DFT results

## AgNaZnSiTe4 [I-4]
PET-MAD-S 1.6 (machine-learned potential) results
elastic tensor component C44: 10.23 GPa
ν (Hill average): 0.356
vL (polycrystal): 3.276 km s⁻¹
transverse sound velocity vt of the polycrystalline aggregate: 1.547 km s⁻¹
ΘD (elastic): 164.4 K

## YTiGe [P4/nmm]
MACE-MPA-0 (machine-learned potential) results
elastic tensor component C44: 55.47 GPa
ν (Hill average): 0.230
vL (polycrystal): 5.286 km s⁻¹
transverse sound velocity vt of the polycrystalline aggregate: 3.130 km s⁻¹
ΘD (elastic): 374.7 K

## MnFe5Al4 [P4/mmm]
DFT-PBEsol results
remark: doubtful
elastic tensor component C44: 162.1 GPa
ν (Hill average): 0.253
vL (polycrystal): 7.416 km s⁻¹
transverse sound velocity vt of the polycrystalline aggregate: 4.267 km s⁻¹
ΘD (elastic): 629.2 K

## FePdMn2N [P4/mmm]
MACE-MPA-0 (machine-learned potential) results
elastic tensor component C44: 78.88 GPa
ν (Hill average): 0.277
vL (polycrystal): 5.511 km s⁻¹
transverse sound velocity vt of the polycrystalline aggregate: 3.060 km s⁻¹
ΘD (elastic): 444.5 K

## AlGaN2 [P3m1]
PET-OMat-S+D3(BJ) (machine-learned potential) results
elastic tensor component C44: 100.1 GPa
ν (Hill average): 0.243
estimated Vickers hardness (empirical correlation): 17.75 GPa
vL (polycrystal): 8.564 km s⁻¹
transverse sound velocity vt of the polycrystalline aggregate: 4.987 km s⁻¹
ΘD (elastic): 741.6 K

## Ta3Ru3GeSi2 [P-62m]
SevenNet-0 (machine-learned potential) results
elastic tensor component C44: 34.02 GPa
ν (Hill average): 0.433
vL (polycrystal): 4.784 km s⁻¹
transverse sound velocity vt of the polycrystalline aggregate: 1.643 km s⁻¹
ΘD (elastic): 224.2 K

## CrMo3C2N2 [P-6m2]
MACE-MPA-0 (machine-learned potential) results
elastic tensor component C44: 132.0 GPa
ν (Hill average): 0.329
vL (polycrystal): 8.402 km s⁻¹
transverse sound velocity vt of the polycrystalline aggregate: 4.244 km s⁻¹
ΘD (elastic): 661.6 K

## Fe2CoPd9 [P4/mmm]
PET-OMat-S (machine-learned potential) results
elastic tensor component C44: 91.04 GPa
ν (Hill average): 0.306
vL (polycrystal): 4.632 km s⁻¹
transverse sound velocity vt of the polycrystalline aggregate: 2.448 km s⁻¹
ΘD (elastic): 333.4 K

## In2SnS [I-42d]
MACE-MPA-0+D3(BJ) (machine-learned potential) results
elastic tensor component C44: 15.25 GPa
ν (Hill average): 0.382
vL (polycrystal): 3.597 km s⁻¹
transverse sound velocity vt of the polycrystalline aggregate: 1.574 km s⁻¹
ΘD (elastic): 169.7 K

## BeFe2Si [P4/mmm]
vdW-DF2 results
remark: doubtful: differences from other cells or methods may come from unequal k-meshes, smearings or other settings
elastic tensor component C44: 117.4 GPa

## Nb8Ru [I4/mmm]
PET-MAD-S 1.6 (machine-learned potential) results
elastic tensor component C44: 32.49 GPa
ν (Hill average): 0.359
vL (polycrystal): 4.541 km s⁻¹
transverse sound velocity vt of the polycrystalline aggregate: 2.131 km s⁻¹
ΘD (elastic): 274.6 K

## Hg2MgSTe2 [I-4m2]
optPBE-vdW results
elastic tensor component C44: 13.06 GPa
ν (Hill average): 0.369
vL (polycrystal): 2.940 km s⁻¹
transverse sound velocity vt of the polycrystalline aggregate: 1.339 km s⁻¹
ΘD (elastic): 140.2 K

## Pd8In [I4/mmm]
PET-OMat-S (machine-learned potential) results
elastic tensor component C44: 61.00 GPa
ν (Hill average): 0.380
vL (polycrystal): 4.176 km s⁻¹
transverse sound velocity vt of the polycrystalline aggregate: 1.836 km s⁻¹
ΘD (elastic): 246.0 K

## Ir3Zn4 [R-3m]
SevenNet-l3i5 (machine-learned potential) results
elastic tensor component C44: 39.17 GPa
ν (Hill average): 0.371
vL (polycrystal): 4.394 km s⁻¹
transverse sound velocity vt of the polycrystalline aggregate: 1.989 km s⁻¹
ΘD (elastic): 268.2 K

## MnCo4Pd [P3m1]
PET-OMat-S (machine-learned potential) results
elastic tensor component C44: 72.29 GPa
ν (Hill average): 0.307
vL (polycrystal): 5.753 km s⁻¹
transverse sound velocity vt of the polycrystalline aggregate: 3.038 km s⁻¹
ΘD (elastic): 445.9 K

## MgCr3VTe8 [R3m]
PET-OMat-S (machine-learned potential) results
elastic tensor component C44: 13.04 GPa
ν (Hill average): 0.323
vL (polycrystal): 3.009 km s⁻¹
transverse sound velocity vt of the polycrystalline aggregate: 1.537 km s⁻¹
ΘD (elastic): 170.0 K

## Pd4FeNi4 [I4/mmm]
SevenNet-0 (machine-learned potential) results
elastic tensor component C44: 84.73 GPa
ν (Hill average): 0.380
vL (polycrystal): 4.697 km s⁻¹
transverse sound velocity vt of the polycrystalline aggregate: 2.069 km s⁻¹
ΘD (elastic): 295.4 K

## AgNi7 [R-3m]
SevenNet-l3i5 (machine-learned potential) results
elastic tensor component C44: 44.45 GPa
ν (Hill average): 0.346
vL (polycrystal): 5.336 km s⁻¹
transverse sound velocity vt of the polycrystalline aggregate: 2.589 km s⁻¹
ΘD (elastic): 380.4 K

## rock-salt TaC [Fm-3m]
DFT-HSE06 results
elastic tensor component C44: 202.1 GPa
ν (Hill average): 0.218
vL (polycrystal): 6.835 km s⁻¹
transverse sound velocity vt of the polycrystalline aggregate: 4.103 km s⁻¹
ΘD (elastic): 607.5 K
experimental value: C44 = 153 GPa (B1, single crystal, ultrasonics), Poisson's ratio = 0.24 (298 K), Debye temperature = 573 K (from elastic constants, per gram-atom basis, average or preferred value)

## Ga4Al3NAs6 [R3m]
MACE-MPA-0 (machine-learned potential) results
elastic tensor component C44: 28.40 GPa
ν (Hill average): 0.375
estimated Vickers hardness (empirical correlation): 3.168 GPa
vL (polycrystal): 4.832 km s⁻¹
transverse sound velocity vt of the polycrystalline aggregate: 2.161 km s⁻¹
ΘD (elastic): 260.1 K

## Ba6Pt5O15 [R32]
SevenNet-0 (machine-learned potential) results
elastic tensor component C44: 18.81 GPa
ν (Hill average): 0.346
vL (polycrystal): 3.809 km s⁻¹
transverse sound velocity vt of the polycrystalline aggregate: 1.848 km s⁻¹
ΘD (elastic): 244.2 K

## Co2MgSi [Fm-3m]
DFT-PBEsol results
elastic tensor component C44: 112.0 GPa
ν (Hill average): 0.276
vL (polycrystal): 7.045 km s⁻¹
transverse sound velocity vt of the polycrystalline aggregate: 3.921 km s⁻¹
ΘD (elastic): 580.8 K

## BaMgO2 [P4/mmm]
DFT-PBEsol results
elastic tensor component C44: 50.63 GPa
ν (Hill average): 0.276
vL (polycrystal): 5.693 km s⁻¹
transverse sound velocity vt of the polycrystalline aggregate: 3.168 km s⁻¹
ΘD (elastic): 413.4 K

## K5AuAs2 [R-3m]
MACE-MPA-0 (machine-learned potential) results
elastic tensor component C44: 3.72 GPa
ν (Hill average): 0.327
vL (polycrystal): 2.786 km s⁻¹
transverse sound velocity vt of the polycrystalline aggregate: 1.411 km s⁻¹
ΘD (elastic): 148.0 K